Simulation summary

Task: estimate the r2SCAN + SOC result for CB electrons in Ag2CdSiO4 (#82) (remark: The undoped crystal's own electrons and holes change the coefficient by 10 μV/K or more up to 10¹⁹ per cm³ at 600 K and up to 10¹⁹ at 900 K, and the second set's often at heavier doping and lower temperature too. Those values hang on the gap, and on giving electrons and holes the same relaxation time. r2SCAN usually makes a gap too narrow. HSE06 gives these bands a gap of 1.24 eV).
Answer: Seebeck coefficient at 900 K (doping 1e+18 per cm³) -149 μV/K, Seebeck coefficient at 900 K (doping 1e+19 per cm³) -170 μV/K and Seebeck coefficient at 900 K (doping 1e+20 per cm³) -130 μV/K

Task: estimate the r2SCAN + SOC result for hole-type charge carriers in Sr2InGaO5 (#36).
Answer: Seebeck coefficient at 900 K (doping 1e+18 per cm³) 823 μV/K, Seebeck coefficient at 900 K (doping 1e+19 per cm³) 625 μV/K, Seebeck coefficient at 900 K (doping 1e+20 per cm³) 426 μV/K and Seebeck coefficient at 900 K (doping 1e+21 per cm³) 229 μV/K